Calculated properties

Within HSE06+D3, PtAsS (space group Pbcn) is found to have a calculated direct band gap of 2.27 eV, a calculated band-gap energy (incl. SOC) of 2.00 eV, a crystal density of 8.75 g/cm3 and an energy above the lowest-energy combination of other phases of 93 meV atom⁻¹. Within r²SCAN+rVV10, against HSE06's band edges, vanadium incorporated on the aluminum sublattice in tetragonal AgCd2AlTe4 (space group No. 121) is found to have an E_C − E_D of 1.68 eV, an acceptor level above the VBM of 1.45 eV and a depth of the deepest CTL from the closest band edge of 0.38 eV. Within r2SCAN, rhombohedral TbHfN2 (space group No. 166) is found to have a compression modulus of 226 GPa. Within r2SCAN, rhombohedral perovskite BiAlO3 is found to have a volume of 11.1 Å³/atom.